r2SCAN ΔSCF on r2SCAN+rVV10 geometries predicts that a surface Hf atom (bonded to 6 O, and to O of the adsorbate; 1.8 Å below the adsorbate-free surface's top heavy atom) beside the adsorbed product of the step O-Ta(NtBu)(NEt2)2* + H2O → O-Ta(NtBu)(NEt2)(OH)* + HNEt2 (earlier: Ta(NtBu)(NEt2)3 binds at O-H and loses NEt2 as HNEt2) on hydroxylated monoclinic HfO₂(-111) surface (2.3 terminal OH/nm², 2.3 bridging OH/nm²) (surface coverage 0.76 nm⁻²) (remark: its lab check passed, but had no case like this; the product may have lower forms; less sure for a transition metal in a compound) has a Hf 4f7/2 core-level shift with respect to the substrate line of 0.09 eV, an initial-state Hf 4f7/2 chemical shift referenced to the substrate signal of 0.03 eV and a Hf 4f7/2 final-state shift vs. the substrate line of 0.06 eV.